Calculated properties

formula, symmetry, theory, heat of formation [eV/atom]
FeIrAl2, Fm-3m, r2SCAN, -0.64
TiNi4Ir, F-43m, r2SCAN, -0.31
C8H20F4O4Te, P2_1, r²SCAN+rVV10, -0.60
Hf4Co2Zn5, P2/m, r2SCAN, -0.23